Computed values

Task: estimate the HSE06 with spin–orbit coupling result for electrons in rock-salt MgS (space group Fm-3m).
Answer: maximum power factor divided by relaxation time at 300 K 7.5 ×10¹⁰ W/(m K² s), maximum power factor divided by relaxation time at 600 K 21 ×10¹⁰ W/(m K² s) and maximum power factor divided by relaxation time at 900 K 38 ×10¹⁰ W/(m K² s)

Q: What does r2SCAN with spin–orbit coupling give for electron carriers in barium strontium silver arsenide BaSrAg$_{2}$As$_{2}$ (space group P-3m1) (remark: The undoped crystal's own electrons and holes change the coefficient by 10 μV/K or more up to 10¹⁹ per cm³ at 600 K and up to 10¹⁹ at 900 K, and the second set's often at heavier doping and lower temperature too. Those values, of which some even have their sign reversed, hang on the gap, and on giving electrons and holes the same relaxation time. r2SCAN usually makes a gap too narrow. HSE06 gives these bands a gap of 0.52 eV)?
A: The maximum power factor divided by relaxation time at 300 K is 20 ×10¹⁰ W/(m K² s), the maximum power factor divided by relaxation time at 600 K is 45 ×10¹⁰ W/(m K² s) and the maximum power factor divided by relaxation time at 900 K is 72 ×10¹⁰ W/(m K² s).

Q: What does HSE06 with spin–orbit coupling give for electron carriers in scandium fluoride ScF$_{3}$ (space group Pm-3m)?
A: The maximum power factor divided by relaxation time at 300 K is 40 ×10¹⁰ W/(m K² s), the maximum power factor divided by relaxation time at 600 K is 75 ×10¹⁰ W/(m K² s) and the maximum power factor divided by relaxation time at 900 K is 97 ×10¹⁰ W/(m K² s).

Q: What does r2SCAN with spin–orbit coupling give for holes in ilmenite NaBiO$_{3}$ (space group R-3) (remark: The undoped crystal's own electrons and holes change the coefficient by 10 μV/K or more up to 10¹⁸ per cm³ at 900 K, and the second set's often at heavier doping and lower temperature too. Those values hang on the gap, and on giving electrons and holes the same relaxation time. r2SCAN usually makes a gap too narrow. HSE06 gives these bands a gap of 2.66 eV; The holes are so heavy that they may hop rather than move in bands, which the calculation assumes)?
A: The maximum power factor divided by relaxation time at 300 K is 12 ×10¹⁰ W/(m K² s), the maximum power factor divided by relaxation time at 600 K is 11 ×10¹⁰ W/(m K² s) and the maximum power factor divided by relaxation time at 900 K is 11 ×10¹⁰ W/(m K² s).

Q: What does HSE06 with spin–orbit coupling give for electron carriers in Na$_{3}$VOS$_{3}$ (space group Cmc2$_{1}$)?
A: The maximum power factor divided by relaxation time at 300 K is 8.9 ×10¹⁰ W/(m K² s), the maximum power factor divided by relaxation time at 600 K is 11 ×10¹⁰ W/(m K² s) and the maximum power factor divided by relaxation time at 900 K is 11 ×10¹⁰ W/(m K² s).

Q: What does HSE06 with spin–orbit coupling give for electron carriers in calcium yttrium niobium oxide Ca$_{2}$YNbO$_{6}$ (space group P2$_{1}$/c)?
A: The maximum power factor divided by relaxation time at 300 K is 19 ×10¹⁰ W/(m K² s), the maximum power factor divided by relaxation time at 600 K is 42 ×10¹⁰ W/(m K² s) and the maximum power factor divided by relaxation time at 900 K is 56 ×10¹⁰ W/(m K² s).

Task: estimate the HSE06 with spin–orbit coupling result for electrons in defect chalcopyrite CdAl2S4 (space group I-4).
Answer: maximum power factor divided by relaxation time at 300 K 2.2 ×10¹⁰ W/(m K² s), maximum power factor divided by relaxation time at 600 K 5.9 ×10¹⁰ W/(m K² s) and maximum power factor divided by relaxation time at 900 K 12 ×10¹⁰ W/(m K² s)

Task: estimate the r2SCAN with spin–orbit coupling result for electrons in Sr3GeO5 (space group P4/ncc).
Answer: maximum power factor divided by relaxation time at 300 K 2.6 ×10¹⁰ W/(m K² s), maximum power factor divided by relaxation time at 600 K 7.3 ×10¹⁰ W/(m K² s) and maximum power factor divided by relaxation time at 900 K 13 ×10¹⁰ W/(m K² s)

Task: estimate the hybrid DFT (HSE06) result for holes in half-Heusler DyNiBi.
Answer: maximum power factor divided by relaxation time at 300 K 8.2 ×10¹⁰ W/(m K² s), maximum power factor divided by relaxation time at 600 K 22 ×10¹⁰ W/(m K² s) and maximum power factor divided by relaxation time at 900 K 37 ×10¹⁰ W/(m K² s)

Q: What does hybrid DFT (HSE06) give for holes in KDyS2 (space group R-3m)?
A: The maximum power factor divided by relaxation time at 300 K is 11 ×10¹⁰ W/(m K² s), the maximum power factor divided by relaxation time at 600 K is 26 ×10¹⁰ W/(m K² s) and the maximum power factor divided by relaxation time at 900 K is 45 ×10¹⁰ W/(m K² s).

Task: estimate the r2SCAN with spin–orbit coupling result for electron carriers in In$_{2}$SbP (space group I-42d) (remark: The undoped crystal's own electrons and holes change the coefficient by 10 μV/K or more up to 10¹⁸ per cm³ at 900 K, and the second set's often at heavier doping and lower temperature too. Those values hang on the gap, and on giving electrons and holes the same relaxation time. r2SCAN usually makes a gap too narrow. HSE06 gives these bands a gap of 0.69 eV).
Answer: maximum power factor divided by relaxation time at 300 K 0.72 ×10¹⁰ W/(m K² s), maximum power factor divided by relaxation time at 600 K 2.1 ×10¹⁰ W/(m K² s) and maximum power factor divided by relaxation time at 900 K 7.4 ×10¹⁰ W/(m K² s)

Task: estimate the HSE06 with spin–orbit coupling result for holes in RbAl(SO4)2 (space group P-3m1).
Answer: maximum power factor divided by relaxation time at 300 K 33 ×10¹⁰ W/(m K² s), maximum power factor divided by relaxation time at 600 K 41 ×10¹⁰ W/(m K² s) and maximum power factor divided by relaxation time at 900 K 40 ×10¹⁰ W/(m K² s)

Q: What does r2SCAN with spin–orbit coupling give for holes in CuGaGeS4 (space group I-4)?
A: The maximum power factor divided by relaxation time at 300 K is 36 ×10¹⁰ W/(m K² s), the maximum power factor divided by relaxation time at 600 K is 59 ×10¹⁰ W/(m K² s) and the maximum power factor divided by relaxation time at 900 K is 61 ×10¹⁰ W/(m K² s).

Q: What does r2SCAN with spin–orbit coupling give for holes in zinc beryllium sulfide ZnBeS$_{2}$ (space group Pmc2$_{1}$)?
A: The peak relaxation-time-normalized power factor at 300 K with S at least 100 μV K⁻¹ in absolute value is 4.7 ×10¹⁰ W/(m K² s) and the peak relaxation-time-normalized power factor at 600 K with S at least 100 μV K⁻¹ in absolute value is 22 ×10¹⁰ W/(m K² s).

Task: estimate the r2SCAN with spin–orbit coupling result for electron carriers in Sr$_{3}$TeSe$_{2}$ (space group P-3m1).
Answer: maximum power factor divided by relaxation time at 300 K 10 ×10¹⁰ W/(m K² s), maximum power factor divided by relaxation time at 600 K 29 ×10¹⁰ W/(m K² s) and maximum power factor divided by relaxation time at 900 K 51 ×10¹⁰ W/(m K² s)

Task: estimate the r2SCAN with spin–orbit coupling result for electron carriers in zinc rhenium oxide ZnRe$_{2}$O$_{8}$ (space group P-3m1) (remark: The electrons are so heavy that they may hop rather than move in bands, which the calculation assumes).
Answer: maximum power factor divided by relaxation time at 300 K 13 ×10¹⁰ W/(m K² s), maximum power factor divided by relaxation time at 600 K 14 ×10¹⁰ W/(m K² s) and maximum power factor divided by relaxation time at 900 K 13 ×10¹⁰ W/(m K² s)

Task: estimate the r2SCAN with spin–orbit coupling result for holes in ThAl4C4 (space group I4/m) (remark: The undoped crystal's own electrons and holes change the coefficient by 10 μV/K or more up to 10¹⁹ per cm³ at 300 K, up to 10²⁰ at 600 K and up to 10²⁰ at 900 K, and the second set's often at heavier doping and lower temperature too. Those values, of which some even have their sign reversed, hang on the gap, and on giving electrons and holes the same relaxation time. r2SCAN usually makes a gap too narrow. HSE06 gives these bands a gap of 0.35 eV).
Answer: peak relaxation-time-normalized power factor at 300 K with S at least 100 μV K⁻¹ in absolute value 10 ×10¹⁰ W/(m K² s)

Task: estimate the HSE06 with spin–orbit coupling result for electrons in CuAlTe2 (space group Pm).
Answer: peak relaxation-time-normalized power factor at 300 K with S at least 100 μV K⁻¹ in absolute value 5.7 ×10¹⁰ W/(m K² s) and peak relaxation-time-normalized power factor at 600 K with S at least 100 μV K⁻¹ in absolute value 24 ×10¹⁰ W/(m K² s)

Q: What does r2SCAN with spin–orbit coupling give for holes in half-Heusler ScPtBi (remark: The undoped crystal's own electrons and holes change the coefficient by 10 μV/K or more up to 10¹⁹ per cm³ at 300 K, up to 10²⁰ at 600 K and up to 10²⁰ at 900 K, and the second set's often at heavier doping and lower temperature too. Those values, of which some even have their sign reversed, hang on the gap, and on giving electrons and holes the same relaxation time. HSE06 gives these bands no gap)?
A: The maximum power factor divided by relaxation time at 300 K is 4.0 ×10¹⁰ W/(m K² s), the maximum power factor divided by relaxation time at 600 K is 11 ×10¹⁰ W/(m K² s) and the maximum power factor divided by relaxation time at 900 K is 24 ×10¹⁰ W/(m K² s).

Q: What does r2SCAN with spin–orbit coupling give for electron carriers in magnesium cadmium telluride MgCdTe$_{2}$ (space group Pmc2$_{1}$)?
A: The peak relaxation-time-normalized power factor at 600 K with S at least 100 μV K⁻¹ in absolute value is 4.4 ×10¹⁰ W/(m K² s).

Q: What does HSE06 with spin–orbit coupling give for electron carriers in potassium niobium fluoride KNbF$_{6}$ (space group P4$_{2}$/mcm) (remark: The electrons are so heavy that they may hop rather than move in bands, which the calculation assumes)?
A: The maximum power factor divided by relaxation time at 300 K is 2.7 ×10¹⁰ W/(m K² s), the maximum power factor divided by relaxation time at 600 K is 1.6 ×10¹⁰ W/(m K² s) and the maximum power factor divided by relaxation time at 900 K is 1.1 ×10¹⁰ W/(m K² s).

Task: estimate the HSE06 with spin–orbit coupling result for holes in Hf$_{3}$GeO$_{8}$ (space group I-42m).
Answer: maximum power factor divided by relaxation time at 300 K 19 ×10¹⁰ W/(m K² s), maximum power factor divided by relaxation time at 600 K 40 ×10¹⁰ W/(m K² s) and maximum power factor divided by relaxation time at 900 K 46 ×10¹⁰ W/(m K² s)

Q: What does HSE06 with spin–orbit coupling give for electrons in Mg2SiO4 (space group Fd-3m)?
A: The maximum power factor divided by relaxation time at 300 K is 2.6 ×10¹⁰ W/(m K² s), the maximum power factor divided by relaxation time at 600 K is 7.3 ×10¹⁰ W/(m K² s) and the maximum power factor divided by relaxation time at 900 K is 13 ×10¹⁰ W/(m K² s).

Q: What does r2SCAN with spin–orbit coupling give for electron carriers in erbium silver sulfide ErAgS$_{2}$ (space group I4$_{1}$md)?
A: The peak relaxation-time-normalized power factor at 300 K with S at least 100 μV K⁻¹ in absolute value is 2.2 ×10¹⁰ W/(m K² s) and the peak relaxation-time-normalized power factor at 600 K with S at least 100 μV K⁻¹ in absolute value is 6.3 ×10¹⁰ W/(m K² s).